1. aluminum (Fm-3m, No. 225), randomly placed Si atoms on Al sites, defect-to-lattice-site ratio 5.8:100: PBEsol root mean square deviation (RMSD) of atomic positions from the lattice sites 0.03 Å, largest principal strain against the perfect crystal at equal volume (in any cell, uncertain by up to 2 points) 1.2 %
2. LiAl (Fd-3m), randomly placed Al atoms on Li sites, 6.2 per 100 lattice sites, or 12% of the Li sites: PBEsol (remark: a cell changed shape, which a film might not allow) root mean square deviation (RMSD) of atomic positions from the lattice sites 0.31 Å, largest principal strain against the perfect crystal at equal volume (in any cell, uncertain by up to 2 points) 8.3 %
3. NiSi (Pnma), randomly placed Pt atoms on Ni sites, 6.2 per 100 lattice sites, or 12% of the Ni sites: PBEsol root mean square deviation (RMSD) of atomic positions from the lattice sites 0.07 Å, largest principal strain against the perfect crystal at equal volume (in any cell, uncertain by up to 2 points) 0.8 %
4. cobalt disilicide (Fm-3m, No. 225), randomly placed P atoms on Si sites, 2.9 defects per 100 lattice sites, i.e. 4% of the Si sublattice: PBEsol root mean square deviation (RMSD) of atomic positions from the lattice sites 0.03 Å, largest principal strain against the perfect crystal at equal volume (in any cell, uncertain by up to 2 points) 0.3 %
5. rhodium aluminide (Pm-3m, No. 221), randomly placed Al atoms on Rh sites, 2.8 defects per 100 lattice sites, i.e. 6% of the Rh sublattice: PBEsol root mean square deviation (RMSD) of atomic positions from the lattice sites 0.05 Å, largest principal strain against the perfect crystal at equal volume (in any cell, uncertain by up to 2 points) 0.2 %
6. platinum silicide (Pnma, No. 62), randomly placed interstitial O atoms, defect-to-lattice-site ratio 3.0:100: PBEsol (remark: the perfect host distorts too; part may come from the host's own distortion; many defects may have changed form on relaxing) root mean square deviation (RMSD) of atomic positions from the lattice sites 0.21 Å, largest principal strain against the perfect crystal at equal volume (in any cell, uncertain by up to 2 points) 1.3 %, average interstitial–Si coordination number 2, average interstitial–Pt coordination number 0.3